Computed values

Within revTPSS, orthorhombic TaSc3O7 (C222_1) ((001) plane strained biaxially by +2%) is found to have a mean electron mass of 1.64 electron masses.
A sheet of MoO3 (+1.5% biaxial strain in its plane) was studied in PBE, where its mean electron mass equals 0.80 electron masses.
monoclinic ordered InGa0.5Al0.5O3 (Cm) was studied in RPBE, where its mean electron mass equals 0.22 electron masses.
trigonal AlGa2P3 (P3m1) (same cell size and shape as Ga2AlAs3) was studied in PBEsol, where its mean electron mass equals 0.08 electron masses.
PX-phase TiPbO3 (ε_[001] = +2%, uniaxial) was studied in PBE, where its mean electron mass equals 1.08 electron masses.
α-PbF2 (Pnma) was studied in r2SCAN, where its mean electron mass equals 0.85 electron masses.
Within PBE+D3, α-Ga4GeO8 (C2/m) is found to have a mean electron mass of 0.26 electron masses.
Within PBE+D3, rhombohedral CuCNSe (R3m) is found to have a mean electron mass of 0.51 electron masses.
Within r2SCAN, Sn2PbSiO8 (P2) is found to have a mean electron mass of 0.21 electron masses.
BaHfSi3O9 (P-6c2) (+1.6% biaxial strain in the (0001) plane) was studied in mBJ (remark: doubtful), where its mean electron mass equals 2.45 electron masses.
Within PBE, rhombohedral Y2InSc2N5 (R-3m) is found to have a mean electron mass of 0.32 electron masses.
Within optB88-vdW, ZnGeN2 (R-3m) is found to have a mean electron mass of 0.51 electron masses.
tetragonal V4SrCs2O12 (P4/mmm) was studied in GLLB-SC, where its mean electron mass equals 3.18 electron masses.
rhombohedral H2NbSbO6 (R-3) was studied in PBE, where its mean electron mass equals 0.90 electron masses.
trigonal ZnCa5O6 (P-3m1) was studied in LDA, where its mean electron mass equals 0.67 electron masses.
Within PBEsol, tetragonal BaO2 (I4/mmm) (+1.5% uniaxial strain along [110]) is found to have a mean electron mass of 0.54 electron masses.
rhombohedral TaLi2PO6 (R-3) was studied in PBE, where its mean electron mass equals 1.16 electron masses.
monoclinic AlScO3 (C2/m) was studied in RPBE (remark: doubtful), where its mean electron mass equals 1.47 electron masses.
Within LDA, tetragonal Hf2BiKO6 (I-42m) is found to have a mean electron mass of 0.47 electron masses.
rhombohedral Al2InScO6 (R3) ((0001) plane strained biaxially by -1%) was studied in PBEsol, where its mean electron mass equals 0.42 electron masses.
TiO2 (P6222) (+2% biaxial strain in the (10-10) plane) was studied in GLLB-SC (remark: doubtful), where its mean electron mass equals 1.43 electron masses. In the lab, unstrained TiO2 (anatase, I41/amd) shows an electron mass of 1 m_e (approximate).
Within r2SCAN, monoclinic LiSbSe2 (Cm) (remark: doubtful: the gap is so narrow that the bands may be inverted) is found to have a mean electron mass of 0.07 electron masses.
Within RPBE, trigonal CaSb2O6 (P-31m) (same cell size and shape as PbSb2O6) is found to have a mean electron mass of 0.40 electron masses.
zircon-type ScPO4 (I4_1/amd) (ε_[110] = +0.75%, uniaxial) was studied in PBE (remark: doubtful), where its mean electron mass equals 2.55 electron masses.
alpha-HgS ((10-10) plane strained biaxially by -2.25%) was studied in r2SCAN+D3(BJ), where its mean electron mass equals 0.53 electron masses. Experiment gives unstrained HgS (β, F-43m) an electron mass of 0.028 m_e.
natrite (Na2CO3) ((100) plane strained biaxially by +1.2%) was studied in revPBE+D3(BJ), where its mean electron mass equals 0.64 electron masses.
Within PBE, hexagonal Sc2O2S (P6_3/mmc) is found to have a mean electron mass of 0.80 electron masses.
Within r2SCAN, trigonal CdPbSSe (P3m1) (+1% strain along [11-20], no Poisson relaxation) (remark: doubtful) is found to have a mean electron mass of 0.28 electron masses.
Within RPBE, trigonal ordered Hg0.25Zn0.75S0.75Se0.25 (P3m1) (ε_[1-100] = +3%, uniaxial) is found to have a mean electron mass of 0.13 electron masses.
rhombohedral TiMg2SiO6 (R3) was studied in r2SCAN+rVV10, where its mean electron mass equals 2.45 electron masses.
monoclinic HfSi3O8 (P2/m) (same cell size and shape as GeSi3O8) was studied in r2SCAN (remark: doubtful), where its mean electron mass equals 0.86 electron masses.
Within PBEsol, orthorhombic AlGa2N3 (Immm) (ε_[001] = +0.5%, uniaxial) is found to have a mean electron mass of 0.29 electron masses.